[DD-PBE0 on HSE06 geometries] monoclinic HfO₂ (space group P2₁/c, monoclinic), Hf-site vacancy, charge +1, spin 1/2, about C1 symmetry, nucleus: Hf with 7 O at 2.03 to 2.19 Å, 2.18 Å from the atom with the most spin (remark: a lower, rearranged state exists; the state is in doubt; the isotropic part lacks core polarization): Hf-177 isotropic HFCC = -22.0 MHz, dipolar ¹⁷⁷Hf hyperfine coupling constant T (A∥ = a_iso + 2T) = -0.69 MHz